Calculated properties

Within r2SCAN+rVV10, C8H18Cu3N12O6S2 in P-1 is found to have a stiffness matrix element C44 of 6.9 GPa, a stiffness matrix element C55 of 6.6 GPa, a stiffness matrix element C66 of 5.7 GPa, a stiffness matrix element C14 of 1.1 GPa, a stiffness matrix element C15 of 1.7 GPa and a stiffness matrix element C16 of 1.4 GPa.
PdPt2Se4 in Fd-3m was studied in r²SCAN, where its stiffness matrix element C11 equals 140 GPa, its stiffness matrix element C12 equals 87.8 GPa and its stiffness matrix element C44 equals 32.0 GPa.